Calculated properties

crystal	space group	method	remark	enthalpy of mixing ΔH_mix from the Immm end members V5PtC2 and Mn5PtC2 [meV atom⁻¹]
PtV2Mn3C2	Cm, No. 8	MACE-MPA-0 (machine-learned potential)	doubtful: the cell and its end members may not have kept one structure	14.17